DFT results

| Crystal | System | Method | Remark | Result |
|---|---|---|---|---|
| 4H-SiC | As_Si-B_C associate, 4H polytype, charge +1, spin 1/2, on the quasi-cubic site of C and the quasi-cubic site of Si, about C1 symmetry, nucleus: C with 4 Si at 1.89 to 1.91 Å, 3.07 Å from the atom with the most spin, mean of 2 alike | HSE06 | probably depends on the cell's size | A_iso(¹³C) 13.9 MHz; anisotropic ¹³C HFC A_aniso (A∥ = A_iso + 2A_aniso) 11.2 MHz; site spin magnetisation (Voronoi-cell integration) 0.101 electrons; s-orbital spin population in the atom's PAW sphere 0.004 electrons; spin-up minus spin-down p occupation in the atom's PAW sphere 0.061 electrons |
| reaction Co(Me-amd)2* → Co(CH3NC(CH2)NCH3)(Me-amd)* + H* on Si-terminated CoSi2(111) precovered with 6.1 I per nm² | 1.49 nm² cell, Me-amd: N,N'-dimethylacetamidinate | harmonic transition-state theory on optB88-vdW//rev-vdW-DF2 | the same calculation in rev-vdW-DF2 missed its lab check on clean surfaces' barriers; the surface itself rearranges; the search may have missed a lower arrangement of the layer; may be too fast, as any rise to the separated fragments isn't counted | log10(reaction probability per collision from the gas) at 300 °C, site blocking by the layer ignored -13.4 |
| Q³ α-cristobalite SiO2(101) surface (4.9 SiOH nm⁻²) | band of the O-H stretch of hydrogen-bonded OH bonded to Si (the higher in wavenumber of 2 such; one mode per cell) at the reacting site after the step O-Hf(C5H5)(NMe2)2* → O-HfH(C5H5)(NMe2)* + MeN=CH2 (earlier: HfCp(NMe2)3 binds at O-H and loses NMe2 as HNMe2), 1.6 nm² surface cell | PBEsol | not checked against measurements; the product may have lower forms; rough, from few k-points | I_IR per cell (in-plane, x + y) 920 km/mol |
| adsorbed HCl splitting into Cl* and H* on the Al/Co-terminated CoAl (110) facet precovered with 7.7 Cl per nm² | supercell area of 0.91 nm² | rev-vdW-DF2 | this method missed its lab check on clean surfaces' barriers; the saddle is mainly another motion than the bond's breaking; the clean surface's value is doubtful | transition-state destabilisation relative to the clean surface, both energies referenced to the gas (positive = less stable) 0.34 eV |